Q: What does transition-state theory on rev-vdW-DF2//r2SCAN+rVV10 (no better than guessing on published processes) give for the initial uptake of tetrakis(dimethylamido)hafnium with no inhibitor on pristine W(110) compared with an amorphous Si₃N₄ surface carrying 4.3 NH₂ and 4.3 NH groups per nm² (precursor at 10 Pa) (remark: this method missed its lab check on sticking probabilities; first steps on ideal surfaces, not a film's selectivity; one patch of a glass that a learned potential made; the slab has a lower form; this approach missed its lab check on selectivity; uptake on W(110) may be too high)?
A: The log10 of the uptake rate ratio of W(110) to Si₃N₄ at 150 °C is 3.5, the log10 of the uptake rate ratio of W(110) to Si₃N₄ at 250 °C is 4.9 and the log10 of the uptake rate ratio of W(110) to Si₃N₄ at 350 °C is 5.8.